NbReSi (space group P31m), Ge substitutional on Si (6-fold site), 1 in 9
functional: DFT-PBE
electronic density of states near the Fermi level (within about 0.4 eV): 0.510 states/eV per atom

TiTaNbC3 (space group P3m1), Zr substitutional on Nb, 1 in 4
functional: DFT-PBE
electronic density of states near the Fermi level (within about 0.4 eV): 0.318 states/eV per atom